DFT results

- monoclinic HfO2, Si_Hf–N_i complex, charge +2, spin 1/2, about C1 symmetry, nucleus: Hf with 7 O at 1.99 to 2.26 Å, 3.2 Å from the atom with the most spin: r²SCAN on HSE06 geometries Voronoi spin population of the atom 0.003 electrons
- hexagonal La2O3 (space group P-3m1), N on O's site next to Zr on La's site, charge +1, spin 1/2, on the O site with 6 La at a mean 2.73 Å, about C1 symmetry, nucleus: La with 6 O at 2.35 to 2.72 Å and 1 N at 2.76 Å, 2.76 Å from the atom with the most spin: DD-PBE0 on HSE06 geometries (remark: this charge is never the stable one) Voronoi spin population of the atom -0.002 electrons
- alpha-quartz SiO2 (space group P3221), Mg on Si's site next to interstitial Li, charge +1, spin 1, about C2 symmetry, nucleus: Si with 4 O at 1.60 to 1.63 Å, 3.69 Å from the atom with the most spin, mean of 2 alike: r²SCAN on HSE06 geometries (remark: the ground state is unsure) Voronoi spin population of the atom -0.001 electrons
- HfSiO4 (space group I41/amd), F on O's site next to Y on Hf's site, charge -1, spin 1/2, about Cs symmetry, nucleus: Hf with 7 O at 2.10 to 2.23 Å and 1 F at 2.34 Å, 3.3 Å from the atom with the most spin: DFT-HSE06 (remark: this charge is never the stable one) Voronoi spin population of the atom 0.016 electrons, net p-electron spin within the atom's projector augmented-wave sphere 0.001 electrons, d-orbital spin population in the atom's PAW sphere 0.016 electrons
- 3C-SiC (space group F-43m), B on C's site next to interstitial H, 3C polytype, charge +1, spin 1/2, about C2v symmetry, nucleus: Si with 1 H at 1.72 Å, 3 C at 1.84 to 1.89 Å and 1 B at 2.03 Å, 2.03 Å from the atom with the most spin, mean of 2 alike: PBEsol on HSE06 geometries (remark: probably depends on the cell's size) Voronoi spin population of the atom 0.004 electrons
- tetragonal SrTiO3 (space group I4/mcm, #140), Ru_Ti, charge -1, spin 1/2, about C4h symmetry, nucleus: Ru with 6 O at 1.99 to 2.03 Å, part of the defect and with the most spin: PBEsol on HSE06 geometries (remark: some of the distortion may be the host's own) Voronoi spin population of the atom 0.688 electrons
- cubic Y2O3, Ge_Y–N_O complex, charge +3, spin 1/2, on the Y site with 6 O at a mean 2.28 Å, about C1 symmetry, nucleus: Y with 5 O at 2.16 to 2.28 Å, 3.27 Å from the atom with the most spin: DFT-HSE06 Voronoi spin population of the atom 0.003 electrons, net p-electron spin within the atom's projector augmented-wave sphere 0.001 electrons
- beta-Si3N4 (space group P63/m, #176), Pb_Si, charge -1, spin 1/2, about Cs symmetry, nucleus: Si with 4 N at 1.66 to 1.77 Å, 3.08 Å from the atom with the most spin, mean of 2 alike: DD-PBE0 on HSE06 geometries (remark: this charge is never the stable one) Voronoi spin population of the atom 0.006 electrons
- HfZrO4 (space group Pc), F on O's site next to Si on Hf's site, polar orthorhombic phase, Hf and Zr in alternate (001) planes, charge 0, spin 1/2, on the O site with 2 Hf and 1 Zr at a mean 2.11 Å, about C1 symmetry, nucleus: F with 1 Hf at 2.07 Å and 1 Zr at 2.19 Å, part of the defect, 2.64 Å from the atom with the most spin: DFT-HSE06 (remark: this charge is never the stable one) Voronoi spin population of the atom 0.039 electrons, net s-electron spin within the atom's projector augmented-wave sphere 0.002 electrons, net p-electron spin within the atom's projector augmented-wave sphere 0.011 electrons
- monoclinic ZrO2 (space group P21/c), Te on O's site, charge -1, spin 1/2, on the O site with 3 Zr at a mean 2.09 Å, about C1 symmetry, nucleus: Zr with 7 O at 2.04 to 2.30 Å, 3.07 Å from the atom with the most spin: DD-PBE0 on HSE06 geometries Voronoi spin population of the atom 0.174 electrons
- GaN, Ca_Ga–Mn_Ga complex, charge 0, spin 3/2, about Cs symmetry, nucleus: Ga with 4 N at 1.93 to 1.95 Å, 3.23 Å from the atom with the most spin, mean of 2 alike: PBEsol on HSE06 geometries Voronoi spin population of the atom 0.017 electrons
- Ge, P_Ge–Vac_Ge complex, at the measured lattice, charge 0, spin 1/2, about Cs symmetry, nucleus: Ge with 4 Ge at 2.44 to 2.48 Å, 2.48 Å from the atom with the most spin, mean of 2 alike: DD-PBE0 on HSE06 geometries (remark: probably depends on the cell's size; sensitive to the k-mesh) Voronoi spin population of the atom 0.041 electrons
- AlN, Ge_Al–S_N complex, charge -1, spin 1/2, about Cs symmetry, nucleus: Al with 4 N at 1.86 to 1.91 Å, 4.79 Å from the atom with the most spin, mean of 3 alike: DD-PBE0 on HSE06 geometries Voronoi spin population of the atom 0.005 electrons
- zinc-blende GaP (space group F-43m), Hf on Ga's site, charge 0, spin 1/2, about D2 symmetry, nucleus: P with 3 Ga at 2.35 to 2.36 Å and 1 Hf at 2.49 Å, 2.49 Å from the atom with the most spin, mean of 4 alike: r²SCAN on HSE06 geometries Voronoi spin population of the atom 0.032 electrons
- Si, complex formed by gold at a substitutional site and a vanadium interstitial, charge 0, spin 1, about C3v symmetry, nucleus: Si with 4 Si at 2.32 to 2.42 Å and 1 V at 2.51 Å, 2.51 Å from the atom with the most spin, mean of 3 alike: PBEsol on HSE06 geometries Voronoi spin population of the atom 0.060 electrons
- rutile SnO2 (space group P42/mnm), Mn on Sn's site, charge +1, spin 2, about C2v symmetry, nucleus: Mn with 6 O at 1.85 to 2.05 Å, part of the defect and with the most spin: r²SCAN on HSE06 geometries Voronoi spin population of the atom 2.823 electrons
- β-Ga2O3, S_O–Vac_Ga complex, charge 0, spin 1/2, on the Ga site with 4 O at a mean 1.84 Å and the O site with 3 Ga at a mean 1.87 Å, about C1 symmetry, nucleus: S with 1 O at 1.60 Å and 1 Ga at 2.30 Å, part of the defect and with the most spin: r²SCAN on HSE06 geometries (remark: a lower, rearranged state exists) Voronoi spin population of the atom 0.533 electrons
- diamond (C), Mo_C, charge -1, spin 1/2, about D2d symmetry, nucleus: C with 3 C at 1.50 Å and 1 Mo at 1.86 Å, 1.86 Å from the atom with the most spin, mean of 4 alike: r²SCAN on HSE06 geometries Voronoi spin population of the atom 0.021 electrons
- alpha-Al2O3 (space group R-3c), F on O's site next to Hf on Al's site, charge -1, spin 1/2, about C1 symmetry, nucleus: Hf with 5 O at 2.05 to 2.37 Å and 1 F at 2.11 Å, part of the defect and with the most spin: DD-PBE0 on HSE06 geometries Voronoi spin population of the atom 0.514 electrons
- MgO, Ni_Mg, charge +1, spin 1/2, about D4h symmetry, nucleus: Ni with 6 O at 1.94 to 2.13 Å, part of the defect and with the most spin: r²SCAN on HSE06 geometries Voronoi spin population of the atom 0.889 electrons
- zinc-blende SiGe (space group F-43m), interstitial Mn, an ordered alloy, charge +2, spin 5/2, about Td symmetry, nucleus: Si with 4 Ge at 2.40 Å, 6.07 Å from the atom with the most spin, mean of 12 alike: DFT-HSE06 Voronoi spin population of the atom 0.004 electrons, net p-electron spin within the atom's projector augmented-wave sphere 0.002 electrons
- zircon (ZrSiO4), La_Zr, charge 0, spin 1/2, about C1 symmetry, nucleus: Si with 4 O at 1.59 to 1.65 Å, 1.65 Å from the atom with the most spin: DFT-HSE06 (remark: the defect's images may have set the spin's place) Voronoi spin population of the atom -0.008 electrons, net s-electron spin within the atom's projector augmented-wave sphere -0.003 electrons, net p-electron spin within the atom's projector augmented-wave sphere -0.007 electrons